DFT results

[r2SCAN+rVV10] rock salt Zn0.67Mg0.33O with Se on 4.17% of the anion sites, fully relaxed Zn₃₂Mg₁₆O₄₆Se₂ supercell, one special quasi-random structure: average effective coordination number of Se = 6.0, mean bond length of selenium atoms = 2.373 Å